First-principles data

Q: What does transition-state theory on rev-vdW-DF2//r2SCAN+rVV10 give for the reaction O-H* + hexyne → O-(hexyne·H)* (hexyne = 3-hexyne) on OH-terminated amorphous HfO2 (6.7 OH nm⁻²) (lateral cell area 1.19 nm², under 10 Pa of gas) (remark: this method missed its lab check on sticking probabilities; a lower path may exist; one patch of a glass that a learned potential made)?
A: The log10 of the net rate per site in s⁻¹, ignoring competing reactions (150 °C) is -13.0, the log10 of the net rate per site in s⁻¹, ignoring competing reactions (250 °C) is -10.9, the log10 of the net rate per site in s⁻¹, ignoring competing reactions (350 °C) is -9.5 and the log10 of the net rate per site in s⁻¹, ignoring competing reactions (450 °C) is -8.4.

Q: What does transition-state theory on rev-vdW-DF2//r2SCAN+rVV10 give for the reaction SiMe3(NMe2) → SiMe3* + NMe2* (SiMe3(NMe2) = (dimethylamino)trimethylsilane) on bare Cu(111) (0.88 nm² cell, gas at 10 Pa) (remark: this method missed its lab check on sticking probabilities; the product can fall back, so it assumes a further step that takes 1 s; with estimated vibrations)?
A: The log10 of the net rate per site in s⁻¹, ignoring competing reactions (150 °C) is -14.2, the log10 of the net rate per site in s⁻¹, ignoring competing reactions (250 °C) is -12.7, the log10 of the net rate per site in s⁻¹, ignoring competing reactions (350 °C) is -12.7 and the log10 of the net rate per site in s⁻¹, ignoring competing reactions (450 °C) is -12.8.

Task: estimate the transition-state theory on optB88-vdW//r2SCAN+rVV10 result for the reaction Ru(C6H6)(chd) → Ru(chd)* + C6H6* (Ru(C6H6)(chd) = (benzene)(1,3-cyclohexadiene)ruthenium) at a full inhibitor layer of aniline (bound by aniline → C6H6N* + ½ H2; 1.9 per nm²) on clean Ru(0001) (lateral cell area 1.57 nm², under 10 Pa of gas) (remark: not checked against measurements; a spectator ligand has slipped on or left its metal; from a constrained structure, not a true saddle; the inhibitors move aside, over an unknown barrier; the product can fall back, so it assumes a further step that takes 1 s; the top may be a constrained point on the way into the layer; with estimated vibrations).
Answer: log10 of the net rate per site in s⁻¹, ignoring competing reactions (150 °C) -2.5, log10 of the net rate per site in s⁻¹, ignoring competing reactions (250 °C) -3.3 and log10 of the net rate per site in s⁻¹, ignoring competing reactions (350 °C) -5.0

Task: estimate the transition-state theory on HSE06-D3(BJ)//r2SCAN+rVV10 result for the reaction O-[C5H13O2Si]* + MoOCl4 → O-MoOCl3* + [C5H13O2Si]Cl at a full inhibitor layer of trimethoxy(propyl)silane (bound by Si(nPr)(OMe)3 + H* → SiC5H13O2* + CH4O; 2.8 per nm²) on OH-terminated amorphous SiO2 (4.1 OH nm⁻²) (lateral cell area 1.45 nm², under 10 Pa of gas) (remark: not checked against measurements; one patch of a glass that a learned potential made; the slab has a lower form; with estimated vibrations).
Answer: log10 of the net rate per site in s⁻¹, ignoring competing reactions (250 °C) -15.0, log10 of the net rate per site in s⁻¹, ignoring competing reactions (400 °C) -11.9 and log10 of the net rate per site in s⁻¹, ignoring competing reactions (550 °C) -9.9

Q: What does transition-state theory on rev-vdW-DF2//r2SCAN+rVV10 give for the reaction [CH2O]* + HfCp(NMe2)3 → NMe2* + [CH2O]Hf(C5H5)(NMe2)2* (HfCp(NMe2)3 = (cyclopentadienyl)tris(dimethylamido)hafnium) at a full inhibitor layer of trimethoxy(propyl)silane (bound by Si(nPr)(OMe)3 → SiC5H13O2* + CH2O* + ½ H2; 2.0 per nm²) on bare W(110) (1.48 nm² cell, gas at 10 Pa) (remark: not checked against measurements; from a constrained structure, not a true saddle; the final products' energy is unknown; with estimated vibrations)?
A: The log10 of the net rate per site in s⁻¹, ignoring competing reactions (150 °C) is -34.0, the log10 of the net rate per site in s⁻¹, ignoring competing reactions (250 °C) is -28.9 and the log10 of the net rate per site in s⁻¹, ignoring competing reactions (350 °C) is -25.3.

Q: What does transition-state theory on optB88-vdW//r2SCAN+rVV10 give for the reaction aniline → NHPh* + H* (by N-H scission, opening one of the surface's Si-N bonds) on β-Si3N4(0001) with 6.0 OH and 6.0 NH per nm² (1.50 nm² cell, gas at 10 Pa) (remark: r2SCAN+rVV10 missed its lab check on sticking probabilities; the product can fall back, so it assumes a further step that takes 1 s; the slab has a lower form; with estimated vibrations)?
A: The log10 of the net rate per site in s⁻¹, ignoring competing reactions (150 °C) is -26.6, the log10 of the net rate per site in s⁻¹, ignoring competing reactions (250 °C) is -24.2, the log10 of the net rate per site in s⁻¹, ignoring competing reactions (350 °C) is -22.6 and the log10 of the net rate per site in s⁻¹, ignoring competing reactions (450 °C) is -21.5.

Q: What does transition-state theory on rev-vdW-DF2//r2SCAN+rVV10 give for the reaction [C2H5O]* + RuCp2 → C5H5* + [C2H5O]Ru(C5H5) (RuCp2 = bis(cyclopentadienyl)ruthenium) at a full inhibitor layer of ethanol (bound by EtOH → C2H5O* + ½ H2; 6.7 per nm²) on bare TiN(100) (1.78 nm² cell, gas at 10 Pa) (remark: not checked against measurements; from a constrained structure, not a true saddle; the final products' energy is unknown; with estimated vibrations)?
A: The log10 of the net rate per site in s⁻¹, ignoring competing reactions (150 °C) is -78.7, the log10 of the net rate per site in s⁻¹, ignoring competing reactions (250 °C) is -63.6 and the log10 of the net rate per site in s⁻¹, ignoring competing reactions (350 °C) is -53.3.

Task: estimate the transition-state theory on r2SCAN+rVV10 result for the reaction Mo(cht)(CO)2* + H2 → MoH(CO)2(cht·H)* on amorphous Al2O3 with 7.2 OH per nm², carrying the product of Mo(cht)(CO)3 → Mo(cht)(CO)2* + CO (lateral cell area 1.11 nm², under 10 Pa of gas) (remark: not checked against measurements; a higher saddle may lie on the way; one patch of a glass that a learned potential made; the product can fall back, so it assumes a further step that takes 1 s; the slab has a lower form; with estimated vibrations).
Answer: log10 of the net rate per site in s⁻¹, ignoring competing reactions (150 °C) -17.1, log10 of the net rate per site in s⁻¹, ignoring competing reactions (250 °C) -15.8, log10 of the net rate per site in s⁻¹, ignoring competing reactions (350 °C) -14.9 and log10 of the net rate per site in s⁻¹, ignoring competing reactions (450 °C) -14.3